First-principles data

Formula, Space group, Case, Functional, Result
Al2BPAs2, P3m1, -0.5% biaxial strain in the (0001) plane, HSE06 hybrid DFT, calculated minimum direct energy gap 1.160 eV
cubic BaSiF6, "Fm-3m, no. 225", -, DSH+SOC, calculated minimum direct energy gap 14.03 eV
orthorhombic ZnNiO2, "Pmmm, no. 47", -, optB88-vdW, net magnetization 0.00 μB per atom
rhombohedral GaAl3BP5, "R3m, no. 160", -1% biaxial strain in the (0001) plane, DFT-LDA, calculated energy gap 1.00 eV